Simulation summary

At the rev-vdW-DF2 level, the band of the rock of CH3 bonded to Si (mixed with the motion of the slab's own bonds; the 3rd highest in wavenumber of 3 such; one mode per cell) at the reacting site after the step O-H* + SiMe3Cl → O-SiMe3* + HCl on amorphous SiO₂ with 4.1 OH/nm² (lateral cell size 1.5 nm²) (remark: such values missed their lab check in r2SCAN+rVV10; one small patch, and a learned potential made the glass; the product may have lower forms; less sure, as it couples to atoms that were held) shows a wave number (harmonic) of 646 cm^-1.